Simulation summary

crystal, symmetry, case, functional, result
gallium tin antimonide GaSnSb, P-3m1, uniaxial [1-100] strain of -1.5%, r2SCAN meta-GGA, "D(E) averaged from about 0.2 eV below to about 0.2 eV above E_F 0.018 states/eV per atom; energy relative to the unstrained structure 1.564 meV per atom; uniaxial stress (+ tensile, − compressive) -1.065 GPa"
VRuCo2 intermetallic, P4/mmm, -, HSE12s, D(E) averaged from about 0.2 eV below to about 0.2 eV above E_F 0.543 states/eV per atom; average Fermi velocity 4.755 10⁵ m/s; isotropic shear modulus μ (Hill approximation) 155.6 GPa; Young's modulus E in the Hill approximation 394.8 GPa; elastic stiffness constant C11 422.7 GPa; elastic stiffness constant C12 258.7 GPa
NiAuSn intermetallic, I4/mmm, uniaxial [100] strain of +0.75%, r2SCAN meta-GGA, "D(E) averaged from about 0.2 eV below to about 0.2 eV above E_F 0.643 states/eV per atom; energy relative to the unstrained structure 0.335 meV per atom; uniaxial stress (+ tensile, − compressive) 0.757 GPa"
vanadium boride VB2, R-3m, uniaxial [0001] strain of -0.8%, vdW-DF3-opt1, D(E) averaged from about 0.2 eV below to about 0.2 eV above E_F 0.193 states/eV per atom
ReIr5 intermetallic, Cmmm, -1.5% (001) biaxial strain, r2SCAN meta-GGA, D(E) averaged from about 0.2 eV below to about 0.2 eV above E_F 0.724 states/eV per atom; energy relative to the unstrained structure 14.52 meV per atom; ⟨σ_∥⟩ (tension positive) -11.17 GPa
Au2GeTe3, Imm2, -, GGA-PBEsol, "D(E) averaged from about 0.2 eV below to about 0.2 eV above E_F 0.265 states/eV per atom; isotropic shear modulus μ (Hill approximation) 16.06 GPa; Young's modulus E in the Hill approximation 44.04 GPa; Voigt-Reuss-Hill Poisson ratio ν_VRH 0.371; polycrystalline P-wave velocity 3.151 km s⁻¹; speed of sound (shear waves, polycrystal) 1.428 km s⁻¹"
NiCuIn intermetallic, F-43m, same cell size and shape as NiAuIn, optB88-vdW, D(E) averaged from about 0.2 eV below to about 0.2 eV above E_F 0.548 states/eV per atom; average Fermi velocity 6.672 10⁵ m/s; maximum site-projected spin moment 0.000 μB
zirconium gold phosphide Zr2AuP, Amm2, -, HSE06 hybrid DFT, D(E) averaged from about 0.2 eV below to about 0.2 eV above E_F 0.459 states/eV per atom; average Fermi velocity 5.134 10⁵ m/s
gold bismuth telluride AuBiTe2, R-3m, same cell size and shape as InBiTe2, rev-vdW-DF2, D(E) averaged from about 0.2 eV below to about 0.2 eV above E_F 0.486 states/eV per atom; average Fermi velocity 6.260 10⁵ m/s
HfNbSi2C4, P3m1, -, HSE06 hybrid DFT, D(E) averaged from about 0.2 eV below to about 0.2 eV above E_F 0.331 states/eV per atom
ZrTiPd2Cu2In2, P-4m2, -, DFT-LDA, D(E) averaged from about 0.2 eV below to about 0.2 eV above E_F 0.476 states/eV per atom
hexagonal MoP, -, [11-20]–[0001] shear strain: +3.6%, GW (G₀W₀@PBEsol), D(E) averaged from about 0.2 eV below to about 0.2 eV above E_F 0.404 states/eV per atom; average Fermi velocity 6.249 10⁵ m/s